We ran DFT-r2SCAN on SrAlSi in P63/mmc and found that its wavelength (dip in reflectance) is 690 nm and its reflectance (dip in reflectance) is 25 %.
We ran r2SCAN+rVV10 on K2CaPaS4 in P2/m and found that its formation energy is -2.0 eV/atom.
We ran DFT-r2SCAN on monoclinic LaNiAl11 in C2/m, no. 12 and found that its resistivity times mean free path along worst axis is 14.6 ×10⁻¹⁶ Ω m².
When orthorhombic ZrI2Br in Ama2, no. 40 is calculated with r2SCAN+rVV10, the mean Bader charge (Zr) is 1.73 e, the mean Bader charge (I) is -0.55 e and the mean Bader charge (Br) is -0.64 e.
We ran DFT-r2SCAN on orthorhombic SrAg2In2 in Pnma, no. 62 and found that its formation energy is -0.3 eV/atom.
When tetragonal TiMnPd14 in P4/mmm, no. 123 is calculated with DFT-r2SCAN, the volume is 15 Å³/atom.
When C8H7KO2S in P21/c is calculated with r2SCAN+rVV10, the elastic constant (C46) is -1.5 GPa.
We ran r2SCAN+U on orthorhombic NbVO4 in C2221, no. 20 and found that its mean electron effective mass is 0.81 m_e.
We ran DFT-r2SCAN on monoclinic Ba3Sr2Ca4 in C2/m, no. 12 and found that its net magnetic moment is 0.1 μB/atom.
We ran r2SCAN+rVV10 on cubic HgCd3Te4 in P-43m, no. 215 and found that its gap slope with pressure is 66.4 meV/GPa, its theoretical gap slope with log volume is -2.85 eV, its theoretical least direct gap slope with log volume is -2.85 eV and its hydrostatic bulk modulus is 42.9 GPa.
We ran DFT-r2SCAN on orthorhombic Ca2Au3Ga in Pmm2, no. 25 and found that its resistivity times mean free path along worst axis is 22.7 ×10⁻¹⁶ Ω m².
When tetragonal Sr2Cu3AlGe4 in P-4m2, no. 115 is calculated with DFT-r2SCAN, the field gradient Vzz (Sr) is 2.76 ×10²¹ V/m², the field gradient's asymmetry (Sr) is 0.40, the quadrupole coupling size (Sr) is 20.3 MHz, the highest NQR line (Sr) is 3.34 MHz, the field gradient Vzz (Al) is -1.10 ×10²¹ V/m² and the field gradient's asymmetry (Al) is 0.00.
We ran r2SCAN shifted to the HSE06 gap on hexagonal K4I2O9 in P63/mmc, no. 194 and found that its refractive index at 589 nm (across c) is 1.68 and its refractive index at 589 nm (along c) is 1.73.
When monoclinic Ta2PtTe6 in C2/m, no. 12 is calculated with r2SCAN+rVV10, the mean Bader basin volume (Pt) is 23.3 Å³, the mean Bader basin volume (Ta) is 15.3 Å³ and the mean Bader basin volume (Te) is 32.2 Å³.
When rhombohedral Nb2Zn3Al in R-3m, no. 166 is calculated with DFT-r2SCAN (remark: metallic, and in good metals electrons carry most of the heat), the bulk over shear modulus is 1.45, the longitudinal sound speed is 6.29 km/s, the transverse sound speed is 3.77 km/s, the mean sound speed is 4.17 km/s, the Debye temperature is 504 K and the minimum lattice thermal conductivity is 1.3 W/(m K).
We ran r2SCAN+rVV10 on monoclinic La4AuBr5 in C2/m, no. 12 and found that its electrons per atom (filled shells, Br 4p) is 5.3 and its band centre from the Fermi level (filled shells, Br 4p) is -5.32 eV.
We ran r2SCAN shifted to the HSE06 gap on monoclinic FrKF4 in C2/c, no. 15 and found that its onset of direct absorption at 1 per μm is 4.34 eV, its theoretical onset above band gap is 0.00 eV, its onset of direct absorption at 10 per μm is 4.39 eV, its direct absorption at 589 nm is 0.00 per μm and its efficiency of an ideal solar cell 0.5 μm thick by direct absorption is 0.0 %.
When trigonal Fr2PbF6 in P-3m1, no. 164 is calculated with r2SCAN shifted to the HSE06 gap + spin-orbit coupling, the refractive index at 589 nm (across c) is 1.61 and the refractive index at 589 nm (along c) is 1.60.
When tetragonal Tl2AgPdCl6 in I4/m, no. 87 is calculated with r2SCAN+rVV10, the electrons per atom (filled shells, Tl 6s) is 2.0, the band centre from the Fermi level (filled shells, Tl 6s) is -4.05 eV, the electrons per atom (filled shells, Tl 6p) is 0.7, the electrons per atom (filled shells, Ag 4d) is 9.7, the band centre from the Fermi level (filled shells, Ag 4d) is -3.58 eV and the electrons per atom (filled shells, Pd 4d) is 8.6.
We ran DFT-r2SCAN on Co3(N2H4)2(N3)6 in P21/c and found that its electron density of states mass is 4.9 m_e, its effective density of conduction states at 300 K is 2.8e+20 per cm³, its distance to the next conduction band of its spin is 0.00 eV, its distance to the conduction bottom of the other spin is 2.09 eV, its hole mass is 13 m_e and its hole density of states mass is 8.2 m_e.
When CaAgF6 in P-1 is calculated with DFT-r2SCAN, the electrons per atom (filled shells, Ag 4d) is 8.6, the band centre from the valence band top (filled shells, Ag 4d) is -4.69 eV, the electrons per atom (filled shells, F 2p) is 5.6 and the band centre from the valence band top (filled shells, F 2p) is -2.37 eV.
When Ag2GaSnS4 in I-4 is calculated with DFT-r2SCAN, the mean Bader basin volume (Ag) is 22.7 Å³, the mean Bader basin volume (Ga) is 12.9 Å³, the mean Bader basin volume (Sn) is 23.5 Å³ and the mean Bader basin volume (S) is 27.5 Å³.
When orthorhombic Cs2Ni3Se4 in Fmmm, no. 69 is calculated with r2SCAN+rVV10, the electron density of states mass is 3.0 m_e, the effective density of conduction states at 300 K is 1.3e+20 per cm³, the distance to the next conduction band is 0.28 eV, the hole mass is 1.6 m_e, the hole density of states mass is 4.2 m_e and the effective density of valence states at 300 K is 2.2e+20 per cm³.
When hexagonal CaNiAsH2 in P63/mmc, no. 194 is calculated with DFT-r2SCAN, the field gradient Vzz (H) is 0.70 ×10²¹ V/m², the field gradient's asymmetry (H) is 0.00, the quadrupole coupling size (H) is 0.048 MHz and the highest NQR line (H) is 0.036 MHz.
We ran r2SCAN + spin-orbit coupling on tetragonal SrZn2WN4 in I-42m, no. 121 and found that its valence spin splitting is 0.00 meV, its valence spin splitting coefficient α is 0.06 eV Å and its conduction spin splitting is 0.00 meV.
We ran DFT-HSE06 on LiNiCo2F8 in Cmmm and found that its theoretical band gap is 0.4 eV.
We ran DFT-r2SCAN on Ca2Mg5Ag5 in Pmmm and found that its absorption of a small sphere in water (400 to 700 nm) is 30 μm²/μm³ and its absorption of a small sphere in water (700 to 1350 nm) is 2.3 μm²/μm³.
We ran DFT-r2SCAN on tetragonal SrRuIrSi2 in I-4m2, no. 119 and found that its shear modulus is 79.2 GPa, its Young's modulus is 187 GPa, its Poisson ratio is 0.18, its density is 8.03 g/cm³, its hydrostatic bulk modulus is 87.2 GPa and its universal anisotropy index is 0.89.
We ran DFT-r2SCAN on orthorhombic Ba5Ca7 in Pmm2, no. 25 and found that its volume is 53 Å³/atom.
When tetragonal TiPt4Zn2Ga in P4/mmm, no. 123 is calculated with DFT-r2SCAN, the permittivity at 633 nm (ε1) is 3.6 and the permittivity at 633 nm (ε2) is 19.
We ran DFT-r2SCAN on V9Mo2 in C2/m and found that its hydrostatic bulk modulus is 198 GPa.
We ran DFT-r2SCAN on Pd4PtAu3 in I4/mmm and found that its mean interband ε2 from 800 to 2500 nm is 42.